formula; space group; theory; electron occupation of the 4d subshell per yttrium atom; electron occupation of the 3p subshell per silicon atom; centre of gravity of the occupied Si 3p states with respect to the Fermi energy [eV]; electron occupation of the 5s subshell per tellurium atom; centre of gravity of the occupied Te 5s states with respect to the Fermi energy [eV]; electron occupation of the 5p subshell per tellurium atom
Y4SiTeSe2; P2/m; r2SCAN+rVV10; 2.1; 3.3; -2.04; 1.6; -12.74; 4.5